Simulation summary

DFT-r2SCAN predicts that ErTl (Pm-3m) has a bare plasma frequency ωpl of 4.91 eV, a √⟨v_F²⟩ of 5.77 ×10⁵ m/s and a product of resistivity and mean free path of 15.6 ×10⁻¹⁶ Ω m².
DFT-r2SCAN gives barium aluminum rhodium oxide (Ba5AlRh2O11) (Pnma, no. 62) an energy above the ground-state hull of 0.0 meV atom⁻¹, a cohesive energy per atom of 5.34 eV/atom and a ρ_calc of 6.09 g/cm³.